Relaxed structures from a DFT study of interstitial Cl near the interface of amorphous Al2O3 on amorphous InGa3Zn2O8

They can include metastable forms and reference structures, such as a clean host or a free molecule. Learned potentials proposed many of the starting structures, and made any amorphous part.

A periodic cell (Al52ClGa30In10O158Zn20, net moment 1 μB), relaxed in r2SCAN:
271
Lattice="11 0 0 0 11 0 0 0 25.3497" pbc="T T T"
O 7.88 9.334 0.233
O 0.355 10.036 0.242
In 2.485 3.913 0.285
O 9.313 5.423 0.473
Zn 7.469 0.248 0.67
Zn 3.629 0.798 0.659
O 5.608 7.173 0.693
Ga 5.514 5.197 0.967
Ga 3.525 7.381 0.963
Ga 9.633 9.157 0.953
O 3.656 5.484 1.083
O 5.759 3.2 1.151
O 1.632 7.898 1.208
In 0.202 6.356 1.358
Cl 8.121 5.949 1.524
O 2.961 2.394 1.642
Zn 10.847 3.025 1.62
O 8.883 3.052 1.616
O 0.291 1.143 1.674
O 3.361 10.226 1.701
Zn 1.502 9.906 1.843
O 8.974 10.607 2.12
O 6.257 0.401 2.177
O 0.577 4.582 2.445
O 9.982 7.888 2.361
Ga 6.035 2.153 2.608
O 3.99 7.906 2.743
O 5.871 5.517 2.833
Ga 10.279 0.5 3.095
Zn 8.52 3.918 3.284
Ga 5.636 7.295 3.336
O 7.275 8.069 3.294
Ga 2.798 2.093 3.421
Ga 3.862 9.931 3.434
In 7.26 10.121 3.521
O 0.448 10.013 3.564
O 4.633 2.569 3.848
O 7.274 2.531 3.913
O 1.038 6.809 3.857
Ga 10.927 8.256 3.919
Zn 4.713 4.582 3.97
O 2.876 0.429 4.098
Ga 1.245 4.868 4.136
O 9.998 1.927 4.247
Zn 8.552 7.002 4.169
Zn 2.889 7.183 4.32
O 5.395 9.857 4.437
O 1.739 3 4.573
O 8.661 5.209 4.637
O 3.076 5.25 4.741
O 8.663 10.745 4.942
O 2.918 8.997 5.001
O 5.069 7.273 5.15
Ga 8.31 1.595 5.175
Zn 1.636 10.504 5.16
O 9.845 7.97 5.404
Ga 5.415 2.455 5.58
O 5.84 4.255 5.684
Zn 10.711 2.905 5.844
O 0.498 4.72 5.865
Ga 4.559 8.91 5.985
O 6.632 1.177 6.065
Zn 4.757 5.89 6.394
O 8.781 2.827 6.54
In 7.722 4.852 6.537
In 2.41 3.863 6.582
O 0.496 10.259 6.641
Zn 10.714 6.321 6.652
In 9.139 9.618 6.69
O 3.993 2.418 6.764
O 4.496 10.494 7.016
O 7.083 9.201 7.19
Ga 6.287 10.84 7.322
O 1.368 7.065 7.373
O 0.93 2.429 7.451
O 9.178 5.829 7.597
O 6.245 6.107 7.642
Ga 0.875 8.736 7.749
Zn 1.46 0.549 7.812
O 3.641 5.103 7.777
O 4.166 8.102 7.802
O 8.917 0.226 8.139
O 10.117 8.715 8.375
Ga 4.453 1.931 8.474
In 8.053 2.158 8.494
O 6.132 1.149 8.689
Zn 2.889 6.735 8.693
Ga 3.84 9.834 8.714
O 7.124 4.025 8.775
In 6.171 7.877 8.79
Ga 5.396 4.869 8.9
O 1.975 9.639 8.853
O 3.155 0.773 8.961
Ga 0.361 2.752 9.223
Zn 8.826 5.101 9.329
O 9.625 3.226 9.549
O 4.554 3.311 9.691
O 5.455 9.7 9.675
O 0.245 0.911 9.777
O 1.636 3.966 9.799
Ga 9.501 7.889 9.877
Ga 9.596 10.953 9.86
O 4.862 6.322 9.972
O 7.769 7.351 10
Zn 1.909 0.104 10.416
O 10.037 6.239 10.472
Zn 6.29 0.221 10.571
O 8.188 1.003 10.599
O 2.075 6.988 10.565
Ga 3.103 3.362 10.818
O 9.844 9.451 10.966
In 0.789 5.426 11.158
O 3 9.821 11.298
O 2.477 1.79 11.566
In 9.148 2.576 11.681
Zn 7.9 6.322 11.737
Ga 4.484 6.371 11.774
Ga 2.215 8.305 11.879
O 0.002 3.533 11.976
O 3.524 4.704 12.037
O 5.321 1.026 12.057
O 8.2 4.442 12.128
O 6.122 6.879 12.431
Zn 3.688 0.163 12.529
O 10.306 1.084 12.835
Ga 1.088 1.567 12.816
Ga 9.887 9.093 12.828
O 3.516 7.48 12.959
O 8.539 7.828 12.982
O 0.666 8.335 13
O 0.663 5.643 13.282
Ga 6.193 1.861 13.398
O 1.971 0.064 13.497
Ga 6.776 8.236 13.536
O 8.038 2.116 13.638
O 5.99 3.672 13.666
Al 0.08 4.06 13.688
Zn 4.11 4.132 13.75
Al 7.828 4.082 13.825
O 6.597 10.032 13.765
O 1.302 2.857 14.079
Al 0.739 7.059 14.268
O 9.738 10.017 14.419
Ga 9.464 0.935 14.588
O 9.567 4.038 14.586
O 7.521 5.591 14.791
Al 3.776 7.502 14.805
O 4.236 5.703 15
O 5.541 1.353 15.11
O 5.805 7.61 15.085
O 3.403 9.306 15.069
Al 2.029 10.467 15.132
O 2.127 6.796 15.262
O 10.373 7.272 15.323
Al 6.51 10.84 15.301
O 3.322 3.427 15.492
Al 5.904 5.783 15.618
Al 8.813 6.48 15.712
Al 1.483 2.509 15.844
O 8.104 0.353 15.909
O 10.572 1.902 15.895
Al 2.589 5.13 15.866
Al 9.986 8.987 15.918
O 2.32 0.951 16.027
O 0.709 9.646 16.038
Al 4.829 2.693 16.148
O 0.886 4.283 16.124
O 8.311 8.205 16.074
Al 9.891 3.575 16.389
O 5.865 4.117 16.478
O 5.787 9.805 16.504
Al 6.637 8.211 16.719
Al 4.118 9.37 16.711
O 8.174 2.862 16.924
O 9.063 5.182 16.925
O 4.128 7.657 16.982
O 6.756 6.364 17.172
Al 7.4 4.408 17.345
Al 8.067 1.206 17.468
O 4.384 1.92 17.63
O 2.729 5.318 17.604
O 2.952 10.186 17.625
O 1.633 2.526 17.796
Al 1.201 9.609 17.774
Al 2.756 1.008 17.901
Al 2.973 6.99 18.128
O 10.288 9.103 18.129
O 10.386 3.459 18.231
Al 1.279 4.349 18.214
O 1.497 7.945 18.237
O 6.637 0.606 18.321
O 6.968 8.541 18.44
O 9.457 0.814 18.49
O 0.984 0.2 18.59
Al 0.021 1.805 18.555
O 0.217 5.726 18.601
Al 7.36 6.843 18.909
Al 9.573 5.047 18.978
Al 10.854 7.427 18.976
O 7.627 4.73 19.075
O 9.094 6.848 19.109
Al 5.207 1.519 19.165
Al 9.564 10.246 19.35
Al 6.489 10.047 19.367
O 3.489 0.901 19.648
O 4.837 9.331 19.615
O 3.596 6.815 19.744
O 1.999 4.251 19.988
O 6.07 6.419 20.042
O 6.028 2.876 20.079
O 8.066 10.065 20.229
O 0.562 1.896 20.272
Al 1.099 0.145 20.475
Al 6.226 4.677 20.45
O 5.781 0.414 20.597
Al 5.022 7.811 20.599
O 2.204 9.721 20.569
O 9.866 4.719 20.747
Al 3.057 5.486 20.74
O 0.278 7.475 20.704
Al 3.888 10.431 20.666
O 10.546 10.325 20.78
Al 1.453 3.055 21.19
O 4.486 4.599 21.322
Al 6.603 1.767 21.41
Al 1.854 8.143 21.526
Al 0.223 5.802 21.573
O 6.383 8.518 21.578
O 8.307 2.19 21.828
O 1.989 6.281 21.88
O 3.733 8.235 21.855
Al 7.74 9.493 21.882
Al 8.85 3.943 21.967
O 7.28 4.81 21.954
O 2.838 2.421 22.145
O 1.144 0.376 22.271
O 0.69 4.062 22.371
O 4.026 10.915 22.49
Al 4.239 3.39 22.585
Al 10.756 10.159 22.586
O 9.236 9.002 22.721
O 7.207 0.019 22.848
O 5.725 2.437 22.795
Al 2.607 0.855 23.011
O 10.239 6.029 23.04
O 0.955 8.835 23.034
Al 8.526 1.255 23.369
Al 6.706 5.722 23.382
O 5.144 6.376 23.392
Al 4.335 7.89 23.445
Al 5.481 10.767 23.522
Al 9.445 7.455 23.626
O 9.321 3.673 23.695
O 10.052 0.483 23.813
Al 0.013 4.333 23.958
O 7.732 7.054 24.007
O 5.513 9.108 24.123
O 4.103 3.481 24.344
O 3.014 8.044 24.601
O 2.177 0.783 24.682
Al 5.742 2.625 24.705
O 6.71 4.478 24.714
O 7.635 1.873 24.803
Al 1.201 8.488 24.789
O 5.235 0.867 24.886
O 0.454 2.813 25.016
O 1.036 5.317 25.042
Al 6.7 8.141 25.032
O 10.408 7.832 25.066
Al 0.44 0.922 25.163
Ga 8.355 3.643 25.315

A periodic cell (Al52ClGa30In10O158Zn20, net moment 1 μB), relaxed in r2SCAN:
271
Lattice="11 0 0 0 11 0 0 0 25.3497" pbc="T T T"
O 7.906 9.318 0.185
O 0.346 10.011 0.241
In 2.536 3.94 0.324
Zn 7.468 0.199 0.7
Zn 3.616 0.785 0.664
Cl 9.006 5.777 0.669
O 5.691 7.157 0.689
Ga 3.593 7.385 0.947
Ga 9.64 9.134 0.936
Ga 5.654 5.23 1.067
O 3.734 5.495 1.066
O 5.799 3.191 1.154
O 1.674 7.938 1.205
O 9.006 3.038 1.522
Zn 10.943 2.979 1.609
In 0.413 6.366 1.565
O 0.326 1.085 1.685
O 2.979 2.389 1.664
O 3.363 10.207 1.688
O 7.819 5.504 1.831
Zn 1.49 9.953 1.859
O 8.969 10.579 2.109
O 6.237 0.379 2.184
O 9.915 7.83 2.398
O 0.702 4.497 2.471
Ga 6 2.13 2.619
O 3.975 7.901 2.748
O 5.769 5.522 2.947
Ga 10.263 0.473 3.104
Zn 8.491 3.91 3.176
O 7.207 8.111 3.209
Ga 2.786 2.077 3.445
Ga 5.605 7.308 3.403
Ga 3.845 9.908 3.427
Zn 8.475 6.761 3.469
O 0.405 9.965 3.561
In 7.234 10.124 3.561
O 7.308 2.52 3.848
O 0.987 6.783 3.782
O 4.626 2.542 3.882
Zn 4.634 4.55 4.033
Ga 10.835 8.234 3.999
O 2.825 0.393 4.066
Ga 1.243 4.813 4.199
O 10.021 1.912 4.251
Zn 2.845 7.18 4.318
O 8.745 5.242 4.522
O 5.359 9.85 4.456
O 1.766 2.973 4.644
O 3.031 5.276 4.795
O 8.669 10.753 4.933
O 2.884 8.978 5.009
Zn 1.594 10.48 5.149
Ga 8.312 1.614 5.153
O 5.04 7.284 5.195
Ga 5.401 2.454 5.624
O 9.978 8.011 5.574
O 5.857 4.247 5.698
Zn 10.7 2.894 5.872
O 0.482 4.718 5.905
O 6.627 1.164 6.029
Ga 4.517 8.916 6.009
In 7.764 4.938 6.411
Zn 4.771 5.89 6.431
O 8.75 2.867 6.512
Zn 10.696 6.365 6.633
In 2.39 3.877 6.664
In 9.137 9.628 6.7
O 0.521 10.306 6.678
O 3.983 2.427 6.801
O 4.486 10.5 7.033
O 7.088 9.216 7.206
Ga 6.284 10.848 7.318
O 1.351 7.073 7.427
O 0.921 2.433 7.478
O 9.179 5.809 7.588
O 6.278 6.09 7.652
Zn 1.504 0.567 7.818
O 3.65 5.114 7.808
O 4.173 8.104 7.822
Ga 0.859 8.756 7.761
O 8.916 0.268 8.112
Ga 4.457 1.933 8.508
In 8.051 2.195 8.482
O 10.118 8.813 8.452
O 6.141 1.161 8.676
Zn 2.885 6.75 8.712
Ga 3.846 9.832 8.742
In 6.183 7.877 8.79
O 7.124 4.026 8.907
Ga 5.426 4.868 8.935
O 1.986 9.626 8.874
O 3.158 0.773 8.986
Ga 0.356 2.741 9.253
Zn 8.797 5.111 9.321
O 9.627 3.227 9.553
O 4.548 3.315 9.713
O 5.469 9.706 9.683
O 0.241 0.903 9.799
O 1.636 3.964 9.802
Ga 9.598 10.933 9.827
Ga 9.505 7.902 9.909
O 4.873 6.332 9.981
O 7.772 7.362 10.012
Zn 1.893 0.08 10.424
O 10.036 6.238 10.461
Zn 6.314 0.221 10.572
O 8.197 0.988 10.591
O 2.084 6.982 10.588
Ga 3.097 3.363 10.833
O 9.831 9.463 10.998
In 0.782 5.427 11.154
O 3.007 9.816 11.307
O 2.474 1.788 11.573
In 9.141 2.566 11.674
Zn 7.9 6.312 11.741
Ga 4.485 6.372 11.78
Ga 2.219 8.304 11.897
O 0 3.526 11.968
O 3.522 4.707 12.046
O 5.327 1.026 12.052
O 8.21 4.439 12.14
O 6.126 6.869 12.442
Zn 3.69 0.171 12.523
O 10.304 1.088 12.85
Ga 1.086 1.564 12.822
Ga 9.883 9.095 12.847
O 3.523 7.48 12.97
O 8.545 7.816 12.997
O 0.668 8.336 13.011
O 0.652 5.641 13.279
Ga 6.192 1.859 13.399
O 1.974 0.061 13.497
Ga 6.779 8.228 13.541
O 8.035 2.112 13.64
O 5.989 3.669 13.673
Al 0.071 4.055 13.676
Zn 4.112 4.132 13.754
Al 7.83 4.075 13.831
O 6.599 10.024 13.766
O 1.295 2.86 14.082
Al 0.738 7.054 14.27
O 9.739 10.015 14.437
Ga 9.464 0.933 14.596
O 9.569 4.034 14.592
O 7.522 5.582 14.798
Al 3.778 7.498 14.814
O 4.237 5.698 15.008
O 5.537 1.347 15.109
O 5.808 7.603 15.091
O 3.408 9.304 15.072
Al 2.033 10.462 15.131
O 2.127 6.788 15.263
O 10.378 7.267 15.332
Al 6.508 10.834 15.299
O 3.32 3.423 15.494
Al 5.905 5.776 15.622
Al 8.818 6.475 15.709
Al 1.48 2.507 15.844
O 8.099 0.355 15.909
O 10.575 1.9 15.907
Al 2.589 5.123 15.869
Al 9.991 8.979 15.934
O 2.318 0.949 16.025
O 0.717 9.638 16.037
Al 4.829 2.689 16.146
O 0.885 4.28 16.137
O 8.314 8.196 16.078
Al 9.896 3.577 16.392
O 5.864 4.111 16.483
O 5.791 9.799 16.507
Al 6.641 8.203 16.719
Al 4.121 9.367 16.715
O 8.177 2.863 16.923
O 9.066 5.183 16.928
O 4.121 7.652 16.981
O 6.755 6.356 17.178
Al 7.403 4.408 17.343
Al 8.063 1.208 17.465
O 4.382 1.916 17.628
O 2.728 5.312 17.608
O 2.953 10.184 17.625
O 1.633 2.522 17.798
Al 1.207 9.604 17.77
Al 2.755 1.006 17.896
Al 2.967 6.985 18.124
O 10.283 9.096 18.115
O 10.385 3.458 18.236
Al 1.274 4.345 18.212
O 1.494 7.942 18.242
O 6.634 0.604 18.316
O 6.968 8.532 18.441
O 9.455 0.814 18.483
Al 0.019 1.803 18.546
O 0.982 0.197 18.58
O 0.214 5.722 18.606
Al 7.361 6.835 18.91
Al 9.574 5.039 18.99
Al 10.852 7.421 18.981
O 7.633 4.721 19.077
O 9.093 6.842 19.128
Al 5.205 1.512 19.16
Al 9.566 10.245 19.335
Al 6.486 10.041 19.359
O 3.484 0.896 19.646
O 4.829 9.328 19.594
O 3.591 6.808 19.741
O 1.987 4.249 19.994
O 6.066 6.405 20.036
O 6.032 2.867 20.074
O 8.069 10.069 20.214
O 0.556 1.893 20.267
Al 6.23 4.666 20.442
Al 1.107 0.146 20.459
O 5.78 0.408 20.592
Al 5.016 7.803 20.577
O 2.202 9.714 20.559
Al 3.056 5.478 20.737
O 0.281 7.463 20.71
Al 3.886 10.423 20.656
O 9.875 4.701 20.762
O 10.555 10.32 20.76
Al 1.445 3.049 21.191
O 4.484 4.585 21.311
Al 6.598 1.764 21.407
Al 1.857 8.136 21.518
O 6.376 8.517 21.543
Al 0.23 5.791 21.588
O 3.734 8.233 21.839
O 8.306 2.171 21.855
O 7.284 4.785 21.945
O 1.996 6.273 21.887
Al 7.735 9.479 21.853
Al 8.858 3.927 21.985
O 2.833 2.407 22.135
O 1.146 0.374 22.257
O 0.702 4.056 22.393
O 4.022 10.904 22.478
Al 4.23 3.378 22.573
Al 10.771 10.157 22.563
O 9.246 9.021 22.68
O 5.716 2.425 22.794
O 7.192 10.981 22.835
Al 2.607 0.843 23.005
O 0.962 8.83 23.029
O 10.246 6.036 23.052
Al 8.512 1.171 23.352
Al 6.706 5.706 23.363
O 5.145 6.361 23.367
Al 4.336 7.87 23.422
Al 5.466 10.755 23.518
Al 9.463 7.49 23.574
O 9.331 3.697 23.725
O 10.059 0.459 23.802
O 7.726 7.085 23.902
Al 0.043 4.284 23.992
O 5.502 9.095 24.112
O 4.079 3.455 24.332
O 3.024 8.008 24.59
O 2.18 0.724 24.675
Al 5.696 2.617 24.704
O 6.72 4.452 24.694
O 7.619 1.79 24.782
Al 1.207 8.473 24.786
O 5.21 0.858 24.879
O 0.5 2.768 25.002
O 10.418 7.823 25.045
Al 6.718 8.138 24.988
O 0.985 5.29 25.138
Al 0.449 0.885 25.154
Ga 8.292 3.498 25.275

A periodic cell (Al52ClGa30In10O158Zn20, charge +1), relaxed in r2SCAN:
271
Lattice="11 0 0 0 11 0 0 0 25.3497" pbc="T T T"
O 7.867 9.321 0.249
In 2.482 3.898 0.286
O 0.341 10.027 0.264
O 9.31 5.407 0.485
Zn 7.418 0.223 0.655
Zn 3.621 0.783 0.658
O 5.607 7.168 0.729
Ga 5.511 5.182 0.969
Ga 3.519 7.366 0.967
Ga 9.622 9.147 0.961
O 3.653 5.468 1.09
O 5.759 3.179 1.163
O 1.626 7.883 1.218
In 0.192 6.346 1.352
Cl 8.122 5.947 1.529
O 2.953 2.38 1.649
O 8.869 3.046 1.635
Zn 10.835 3.024 1.624
O 0.283 1.142 1.685
O 3.354 10.224 1.722
Zn 1.5 9.88 1.85
O 8.966 10.585 2.147
O 6.25 0.382 2.195
O 9.978 7.872 2.369
O 0.552 4.581 2.463
Ga 6.034 2.135 2.617
O 5.868 5.492 2.841
O 3.976 7.893 2.753
Ga 10.279 0.484 3.094
Zn 8.476 3.924 3.283
Ga 5.626 7.275 3.324
O 7.269 8.046 3.312
Ga 2.791 2.074 3.424
Ga 3.859 9.922 3.45
In 7.258 10.098 3.523
O 0.443 9.995 3.573
O 7.267 2.509 3.934
O 4.628 2.553 3.855
O 1.032 6.798 3.896
Ga 10.916 8.24 3.925
Zn 4.703 4.564 3.971
O 2.874 0.418 4.124
Ga 1.235 4.859 4.146
Zn 8.542 6.98 4.183
O 9.999 1.877 4.282
Zn 2.887 7.17 4.331
O 5.394 9.843 4.448
O 1.732 2.985 4.577
O 8.649 5.19 4.655
O 3.07 5.229 4.75
O 2.914 8.984 5.017
O 8.631 10.716 4.976
Ga 8.306 1.57 5.192
O 5.059 7.255 5.15
Zn 1.626 10.484 5.162
O 9.832 7.958 5.411
Ga 5.419 2.437 5.579
O 5.835 4.238 5.693
Zn 10.705 2.889 5.849
O 0.497 4.695 5.881
Ga 4.557 8.891 5.99
O 6.629 1.166 6.091
Zn 4.747 5.876 6.397
O 8.782 2.8 6.56
In 2.413 3.839 6.571
In 7.71 4.825 6.553
O 0.483 10.243 6.641
Zn 10.709 6.295 6.669
In 9.129 9.596 6.704
O 3.994 2.401 6.762
O 4.496 10.469 7.024
O 7.08 9.182 7.208
Ga 6.281 10.819 7.338
O 1.367 7.046 7.361
O 0.936 2.407 7.456
O 9.172 5.796 7.603
O 6.232 6.086 7.65
Ga 0.87 8.713 7.739
Zn 1.447 0.521 7.822
O 3.625 5.082 7.773
O 4.158 8.08 7.817
O 8.914 0.203 8.157
O 10.113 8.67 8.358
Ga 4.449 1.91 8.472
In 8.052 2.139 8.515
O 6.128 1.135 8.698
Zn 2.872 6.707 8.706
Ga 3.834 9.812 8.723
O 7.118 4.004 8.77
In 6.158 7.853 8.803
O 1.964 9.629 8.835
O 3.152 0.751 8.948
Ga 5.385 4.848 8.903
Ga 0.362 2.735 9.224
Zn 8.817 5.088 9.346
O 9.633 3.213 9.56
O 4.538 3.293 9.681
O 5.463 9.693 9.668
O 0.245 0.892 9.766
O 1.619 3.949 9.815
Ga 9.498 7.871 9.875
Ga 9.589 10.957 9.883
O 4.851 6.297 9.976
O 7.767 7.326 9.988
Zn 1.915 0.084 10.411
O 10.036 6.224 10.471
Zn 6.285 0.215 10.578
O 8.187 1.017 10.6
O 2.045 6.951 10.559
Ga 3.093 3.34 10.821
O 9.831 9.44 10.95
In 0.762 5.388 11.204
O 3.007 9.783 11.264
O 2.467 1.753 11.529
In 9.173 2.586 11.711
Zn 7.891 6.316 11.744
Ga 4.48 6.345 11.784
Ga 2.205 8.277 11.864
O 3.527 4.675 12.035
O 5.308 1.008 12.055
O 0.007 3.531 12.061
O 8.168 4.431 12.1
O 6.114 6.879 12.423
Zn 3.687 0.118 12.525
O 10.297 1.026 12.794
Ga 1.074 1.523 12.781
Ga 9.882 9.09 12.823
O 3.505 7.464 12.948
O 8.527 7.832 12.963
O 0.653 8.323 12.976
O 0.701 5.636 13.299
Ga 6.189 1.843 13.397
O 1.967 0.014 13.468
Ga 6.767 8.23 13.538
O 8.036 2.093 13.617
O 5.985 3.654 13.658
Al 0.167 4.057 13.84
Zn 4.103 4.103 13.755
Al 7.822 4.08 13.809
O 6.583 10.026 13.761
O 1.376 2.77 14.033
Al 0.738 7.064 14.266
O 9.729 10.006 14.414
Ga 9.454 0.92 14.572
O 9.54 4.018 14.565
O 7.508 5.59 14.776
Al 3.772 7.496 14.799
O 4.221 5.692 14.985
O 5.535 1.343 15.108
O 5.793 7.601 15.081
O 3.41 9.299 15.065
Al 2.028 10.449 15.118
O 2.123 6.819 15.267
O 10.362 7.268 15.309
Al 6.499 10.827 15.303
O 3.318 3.42 15.501
Al 5.891 5.774 15.611
Al 8.804 6.472 15.7
Al 1.508 2.494 15.805
Al 2.556 5.129 15.832
O 8.095 0.346 15.903
O 10.568 1.896 15.862
O 0.843 4.287 15.858
Al 9.979 8.978 15.916
O 2.321 0.93 16.02
O 0.706 9.633 16.027
Al 4.826 2.685 16.148
O 8.302 8.197 16.067
Al 9.864 3.561 16.362
O 5.859 4.111 16.472
O 5.78 9.791 16.508
Al 6.632 8.2 16.719
Al 4.112 9.35 16.715
O 8.168 2.856 16.926
O 9.059 5.176 16.914
O 4.116 7.635 16.983
O 6.75 6.354 17.168
Al 7.392 4.406 17.341
Al 8.056 1.198 17.462
O 4.378 1.913 17.629
O 2.655 5.296 17.576
O 2.949 10.171 17.628
O 1.628 2.558 17.747
Al 1.196 9.602 17.765
Al 2.753 0.999 17.888
Al 2.949 6.967 18.117
O 10.283 9.104 18.125
O 10.405 3.466 18.198
O 1.484 7.937 18.237
O 6.63 0.601 18.322
Al 1.296 4.328 18.324
O 6.962 8.53 18.441
O 9.453 0.813 18.48
Al 0.016 1.8 18.527
O 0.99 0.21 18.566
O 0.223 5.71 18.635
Al 7.355 6.833 18.907
Al 9.565 5.041 18.974
Al 10.848 7.424 18.982
O 7.625 4.723 19.073
O 9.092 6.84 19.097
Al 5.199 1.517 19.166
Al 9.553 10.245 19.345
Al 6.481 10.039 19.362
O 3.475 0.902 19.645
O 4.829 9.324 19.615
O 3.589 6.784 19.73
O 2.027 4.226 20.023
O 6.068 6.41 20.045
O 6.019 2.872 20.087
O 0.569 1.905 20.243
O 8.058 10.06 20.229
Al 1.1 0.149 20.46
Al 6.225 4.671 20.459
O 5.767 0.409 20.598
Al 5.015 7.803 20.592
O 2.2 9.72 20.572
O 9.857 4.707 20.746
O 0.264 7.477 20.712
Al 3.885 10.434 20.66
Al 3.065 5.486 20.77
O 10.545 10.329 20.768
Al 1.45 3.029 21.217
Al 6.597 1.757 21.414
O 4.492 4.6 21.352
Al 1.843 8.141 21.528
Al 0.207 5.798 21.575
O 6.371 8.51 21.584
O 8.301 2.179 21.835
O 1.97 6.274 21.885
O 3.723 8.202 21.852
Al 7.732 9.482 21.88
Al 8.846 3.933 21.974
O 7.276 4.802 21.964
O 2.84 2.409 22.165
O 1.132 0.392 22.258
O 0.676 4.048 22.376
O 4.017 10.897 22.494
Al 4.241 3.377 22.6
Al 10.75 10.161 22.576
O 9.232 8.996 22.717
O 5.724 2.419 22.808
O 7.201 0.007 22.852
Al 2.599 0.836 23.014
O 10.23 6.02 23.046
O 0.952 8.844 23.039
Al 8.52 1.243 23.374
Al 6.703 5.712 23.393
O 5.142 6.37 23.436
Al 4.326 7.881 23.447
Al 5.476 10.751 23.521
Al 9.438 7.451 23.626
O 9.313 3.662 23.706
O 10.049 0.474 23.819
Al 0.003 4.324 23.964
O 7.728 7.046 24.017
O 5.503 9.096 24.132
O 4.104 3.462 24.36
O 3.006 8.037 24.609
O 2.166 0.759 24.686
Al 5.742 2.605 24.716
O 6.704 4.47 24.732
O 7.63 1.86 24.812
Al 1.193 8.484 24.792
O 5.241 0.842 24.901
O 0.449 2.803 25.027
O 1.032 5.303 25.049
Al 6.688 8.126 25.04
O 10.401 7.825 25.07
Al 0.43 0.911 25.171
Ga 8.349 3.628 25.326
